## low-density a-InGaZnO₄ (ρ = 4.75 g/cm³), metal with a share of the trapped electrons at interstitial H (charge -1; with two electrons trapped on metals)
LAK ΔSCF on r²SCAN geometries results
remark: not checked against measurements; a learned potential made the glass; without the cell's charged background, about 0.2 eV higher per unit of positive charge; some sites may ionize in a larger cell; some sites aren't minima in HSE06; some sites include a lasting rearrangement of the glass; most sites are probably less stable than at charge +1
mean Zn 2p core-level binding-energy shift over 8 Zn sites (relative to the Zn mean in the defect-free film): -0.17 eV
lower end of the range of Zn 2p binding-energy shifts ΔEb at 8 Zn sites (zero at the Zn mean of the film without defects): -0.44 eV
XPS binding-energy shift of Zn 2p from the zinc average in the defect-free film (highest value among 8 sites where the probed atom is Zn): 0.18 eV

## amorphous InGaZnO_x (In/Ga/Zn molar ratio 1/1/2), Zn atom (neighbours O at 1.94, 1.99 and 2.03 Å; H at 1.67 Å; nearest metal Zn at 2.69 Å; 1.67 Å from the defect) at an O vacancy with one H 2.1 Å away (charge -1; as H on metal; the missing O was bonded to 1 Ga and 3 Zn; the metals nearest to the vacant site are Ga at 1.5 Å, Zn at 1.7 Å, Zn at 1.8 Å, Zn at 2.0 Å and Zn at 3.3 Å)
HSE06 ΔSCF on r²SCAN geometries results
remark: not checked against measurements; a learned potential made the glass; it may ionize in a larger cell; metals trap two of the electrons, and in HSE06 such forms are almost never as stable as charge +1; without the cell's charged background, about 0.2 eV higher per unit of positive charge
Zn 2p core-level shift (CLS) from the mean Zn binding energy in the pristine film: -0.24 eV

## amorphous In-Zn-O with In:Zn = 1:5, Zn atom (with a share of the trapped electrons; neighbours O at 1.95, 1.96 and 2.01 Å; nearest metal In at 2.77 Å; 2.07 Å from the defect) at an O vacancy (charge 0; the missing O was bonded to 2 In and 2 Zn; nearest metals In at 1.7 Å, Zn at 1.9 Å, Zn at 2.1 Å, In at 2.9 Å and Zn at 3.2 Å)
LAK ΔSCF on r²SCAN geometries results
remark: not checked against measurements; a learned potential made the glass; it may ionize in a larger cell
Zn 2p core-level shift (CLS) from the mean Zn binding energy in the pristine film: -0.06 eV

## amorphous Ga-Zn-O with Ga:Zn = 1:1, Zn atom (neighbours O at 1.92, 2.09 and 2.11 Å; H at 1.71 Å; nearest metal Zn at 2.72 Å; 1.71 Å from the defect) at an O vacancy holding two H (charge 0; as two H on metals; the missing O was bonded to 1 Ga and 2 Zn; nearest metals Ga at 1.8 Å, Zn at 2.0 Å, Zn at 2.1 Å, Zn at 2.8 Å and Zn at 3.7 Å)
HSE06 ΔSCF on r²SCAN geometries results
remark: not checked against measurements; a learned potential made the glass
Zn 2p core-level shift (CLS) from the mean Zn binding energy in the pristine film: 0.04 eV

## amorphous In-Zn-O with In:Zn = 1:3, Zn atom (neighbours O at 1.89, 1.95, 1.97 and 2.00 Å; nearest metal Zn at 2.77 Å), pristine structure from quench run 5
HSE06 ΔSCF on r²SCAN geometries results
remark: not checked against measurements; a learned potential made the glass
Zn 2p core-level shift (CLS) from the mean Zn binding energy in the pristine film: -0.03 eV

## ZnSe, Ag dopant on a Zn site (AgZn), charge -1, atom: Zn with 4 Se at 2.40 to 2.47 Å, 4.0 Å from the defect
PBEsol ΔSCF on r²SCAN geometries results
remark: such values missed their lab check, which had only other elements
ΔBE(Zn 2p) vs. defect-free bulk: -0.39 eV

## model 2 of the amorphous SiO₂/amorphous InGaZnO₄ heterostructure, Zn atom (bonded to 4 O at 1.89 to 2.08 Å and 1 F at 2.18 Å; bonded to the added F; 6.6 Å into the amorphous InGaZnO4 from the interface) at Sn on Ga's site with added F (charge 0; 5.0 Å into the amorphous InGaZnO4 from the interface) in a stack
PBEsol ΔSCF on HSE06 geometries results
remark: atoms' shifts narrowly missed their lab check; one small model of the interface
Zn 2p XPS peak shift toward higher binding energy from the average position inside the amorphous InGaZnO₄ before the defect is introduced: -0.21 eV
initial-state contribution to the Zn 2p core-level shift relative to the mean line position inside defect-free amorphous InGaZnO₄: -0.23 eV
core-hole screening part of the zinc 2p XPS peak shift from the mean position inside the defect-free amorphous InGaZnO₄ layer: 0.02 eV

## amorphous Ga-Zn-O with Ga:Zn = 1:2, Zn atom (with a share of the trapped electrons; neighbours O at 1.92, 2.03 and 2.25 Å; nearest metal Ga at 2.37 Å; 2.36 Å from the defect) at interstitial H (charge -1; as a hydroxyl; nearest metals Zn at 2.3 Å, Zn at 2.4 Å, Zn at 2.4 Å, Zn at 2.7 Å and Ga at 2.9 Å)
r²SCAN ΔSCF results
remark: not checked against measurements; a learned potential made the glass; it may ionize in a larger cell; metals trap two of the electrons, and in HSE06 such forms are almost never as stable as charge +1; includes a lasting rearrangement of the glass; without the cell's charged background, about 0.2 eV higher per unit of positive charge
Zn 2p core-level shift (CLS) from the mean Zn binding energy in the pristine film: -0.16 eV

## amorphous InGaZnO_x (In/Ga/Zn molar ratio 1/3/6), Zn atom (neighbours O at 1.88, 1.93 and 1.99 Å; nearest metal Zn at 2.73 Å; 3.28 Å from the defect) at an O vacancy (charge +2; the missing O was bonded to 2 Ga and 1 Zn; nearest metals Ga at 1.8 Å, Zn at 1.9 Å, Ga at 2.7 Å, In at 3.1 Å and Zn at 3.1 Å)
r²SCAN ΔSCF results
remark: not checked against measurements; a learned potential made the glass; without the cell's charged background, about 0.2 eV higher per unit of positive charge
Zn 2p core-level shift (CLS) from the mean Zn binding energy in the pristine film: 0.97 eV

## diamond cubic Si (space group Fd-3m), Te on Si's site next to Zn on Si's site, charge 0, atom: Zn with 3 Si at 2.32 Å and 1 Te at 2.67 Å, part of the defect
PBEsol ΔSCF on r²SCAN geometries results
remark: such values missed their lab check, which had only other elements; one k-point can split like atoms by about 0.3 eV
ΔEB(Zn 2p) relative to Zn_Si (q = -2): 0.93 eV

## amorphous In-Ga-Zn oxide (In:Ga:Zn = 1:1:4), Zn atom (with a share of the trapped electrons; neighbours O at 1.93, 2.07 and 2.08 Å; nearest metal Zn at 2.59 Å; 1.62 Å from the defect) at an O vacancy (charge 0; the missing O was bonded to 4 Zn; nearest metals Zn at 1.6 Å, Zn at 1.7 Å, Zn at 1.8 Å, Zn at 1.8 Å and Ga at 3.5 Å)
HSE06 ΔSCF on r²SCAN geometries results
remark: not checked against measurements; a learned potential made the glass
Zn 2p core-level shift (CLS) from the mean Zn binding energy in the pristine film: 0.54 eV

## amorphous In-Zn-O with In:Zn = 1:1, Zn atom (neighbours O at 1.85 and 1.94 Å; H at 1.58 Å; nearest metal Zn at 2.88 Å; 1.58 Å from the defect) at an O vacancy with one H 2.0 Å away (charge -1; as H on metal; the missing O was bonded to 1 In and 3 Zn; the metals nearest to the vacant site are In at 1.6 Å, Zn at 1.9 Å, Zn at 2.1 Å, Zn at 2.6 Å and Zn at 3.3 Å)
HSE06 ΔSCF on r²SCAN geometries results
remark: not checked against measurements; a learned potential made the glass; it may ionize in a larger cell; metals trap two of the electrons, and in HSE06 such forms are almost never as stable as charge +1; without the cell's charged background, about 0.2 eV higher per unit of positive charge
Zn 2p core-level shift (CLS) from the mean Zn binding energy in the pristine film: 0.58 eV

## zinc-blende ZnS (space group F-43m), vacancy of S next to a vacancy of S, charge +2, atom: Zn with 2 S at 2.41 to 2.50 Å and 2 Zn at 2.69 to 2.75 Å, part of the defect
PBEsol ΔSCF on r²SCAN geometries results
remark: such values missed their lab check, which had only other elements
ΔBE(Zn 2p) vs. defect-free bulk: 0.88 eV

## amorphous InGaZnO_x (In/Ga/Zn molar ratio 3/1/1), random atom, defectless
LAK ΔSCF on r²SCAN geometries results
remark: not checked against measurements; a learned potential made the glass
lowest of 16 site-resolved zinc 2p binding-energy shifts, with the zinc mean in the defect-free film taken as zero: -0.31 eV
highest of 16 site-resolved zinc 2p binding-energy shifts, with the zinc mean in the defect-free film taken as zero: 0.83 eV
1σ scatter in ΔEB(Zn 2p) over 16 sites: 0.32 eV
site-averaged Zn 2p CLS in 4-fold oxygen coordination (9 sites, site BE minus mean Zn BE in the defect-free film): 0.01 eV
site-averaged Zn 2p CLS in 5-fold oxygen coordination (5 sites, site BE minus mean Zn BE in the defect-free film): 0.01 eV

## amorphous InGaZn₄O₇ with an amorphous Al₂O₃ overlayer, Zn atom (bonded to 3 O at 1.88 Å; 2.6 Å from the defect's centre; 2.7 Å into the amorphous InGaZn4O7 from the interface) at an O vacancy (charge +2; 1.4 Å into the amorphous InGaZn4O7 from the interface) in a stack
HSE06 ΔSCF results
remark: atoms' shifts narrowly missed their lab check; one small model of the interface
Zn 2p XPS peak shift toward higher binding energy from the average position inside the amorphous InGaZn₄O₇ before the defect is introduced: 1.14 eV

## amorphous Ga-Zn-O with Ga:Zn = 2:1, Zn atom (with a share of the trapped electrons; neighbours O at 2.03, 2.06 and 2.44 Å; nearest metal Ga at 2.43 Å; 1.74 Å from the defect) at an O vacancy (charge 0; the missing O was bonded to 2 Ga and 1 Zn; nearest metals Ga at 1.7 Å, Zn at 1.7 Å, Ga at 2.4 Å, Ga at 3.2 Å and Ga at 3.5 Å)
r²SCAN ΔSCF results
remark: not checked against measurements; a learned potential made the glass
Zn 2p core-level shift (CLS) from the mean Zn binding energy in the pristine film: 0.38 eV